{"compound": "CoGeTe", "space_group": "Pbca", "system": "(001) surface, 11.0 Å film", "method": "HISS+SOC", "calculated Eg (direct) [eV]": 1.229, "experiment": "bulk CoGeTe (orthorhombic, Pbca): band gap = 0.6 eV (approximate)"}
{"compound": "Pb5Se4Te", "space_group": "Immm", "method": "LDA", "calculated Eg (direct) [eV]": 0.219}
{"compound": "In2SnBr2I2", "space_group": "C2/m", "system": "(001) surface, 15.0 Å film", "method": "HSE06", "calculated Eg (direct) [eV]": 2.036}
{"compound": "CoLaN3 (100) surface", "space_group": "P-1", "system": "slab thickness = 8.1 Å", "method": "HISS+SOC", "calculated Eg (direct) [eV]": 2.175}
{"compound": "CdCaBaPAs (010) surface", "space_group": "Cmc2_1", "system": "slab thickness = 8.6 Å", "method": "HSE12s", "calculated Eg (direct) [eV]": 1.012}
{"compound": "OsRbCsO4 (100) surface", "space_group": "I-4", "system": "slab thickness = 16.6 Å", "method": "r2SCAN", "calculated Eg (direct) [eV]": 1.331}
{"compound": "TiHf2S4Se2", "space_group": "C2/m", "system": "two-dimensional structure, 1L", "method": "HSE12s", "remark": "doubtful: the run may have ended in a false, metastable or unconverged electronic or spin state", "calculated Eg (direct) [eV]": 1.195}
{"compound": "PtBaTe (11-20) surface", "space_group": "P6_3/mmc", "system": "slab thickness = 6.9 Å", "method": "HSE06", "calculated Eg (direct) [eV]": 1.087}
{"compound": "ScCuOS", "space_group": "P4/nmm", "system": "(101) surface, 9.9 Å film", "method": "PBEsol", "calculated Eg (direct) [eV]": 1.613}
{"compound": "Cd5S2Se3 (100) surface", "space_group": "Imm2", "system": "slab thickness = 8.5 Å", "method": "HSEsol", "calculated Eg (direct) [eV]": 2.305}
{"compound": "CoAgK2H6 (11-20) surface", "space_group": "P-3m1", "system": "slab thickness = 11.2 Å", "method": "HSE06", "calculated Eg (direct) [eV]": 3.240}
{"compound": "Cd2HgSe2Te", "space_group": "P3m1", "method": "HSE06", "calculated Eg (direct) [eV]": 0.428}
{"compound": "Ti2GeO6 (001) surface", "space_group": "P4_2/mnm", "system": "slab thickness = 4.4 Å", "method": "LDA+U", "calculated Eg (direct) [eV]": 1.616}
{"compound": "MgZrN2", "system": "(001) film, about 11 Å thick ({11-20} on the underlying hexagonal axes), with Ca for the outermost Mg", "method": "HSEsol", "calculated Eg (direct) [eV]": 2.163}
{"compound": "Hg4MgSTe4 (100) surface", "space_group": "I-4m2", "system": "slab thickness = 9.1 Å", "method": "N12-SX", "calculated Eg (direct) [eV]": 1.259}
{"compound": "Rb2Te5 (001) surface", "space_group": "C2/m", "system": "slab thickness = 10.2 Å", "method": "HSE06", "calculated Eg (direct) [eV]": 1.281}
{"compound": "B4PAs2Sb (010) surface", "space_group": "Cm", "system": "slab thickness = 8.5 Å", "method": "r2SCAN", "calculated Eg (direct) [eV]": 0.858}
{"compound": "Ga2CaSiN4 (100) surface", "space_group": "I-42m", "system": "slab thickness = 12.3 Å", "method": "HISS+SOC", "calculated Eg (direct) [eV]": 2.062}
{"compound": "Bi4Sc2Ba3 (010) surface", "space_group": "C2/m", "system": "slab thickness = 4.9 Å", "method": "PBEsol", "calculated Eg (direct) [eV]": 0.910}
{"compound": "CaCsSbBr6 (11-20) surface", "space_group": "P312", "system": "slab thickness = 3.7 Å", "method": "HSE06", "calculated Eg (direct) [eV]": 2.988}
{"compound": "GaIn4PAs4 (010) surface", "space_group": "Cm", "system": "slab thickness = 8.4 Å", "method": "HSE06", "calculated Eg (direct) [eV]": 1.626}
{"compound": "VCs2OF5 (100) surface", "space_group": "I4mm", "system": "slab thickness = 6.2 Å", "method": "optPBE-vdW", "calculated Eg (direct) [eV]": 2.967}
{"compound": "Ca5As4P4 (010) surface", "space_group": "C2/m", "system": "slab thickness = 18.1 Å", "method": "HSE06", "calculated Eg (direct) [eV]": 1.897}
{"compound": "Al3Ga2As5 (010) surface", "space_group": "Cm", "system": "slab thickness = 6.0 Å", "method": "HSE03", "calculated Eg (direct) [eV]": 1.148}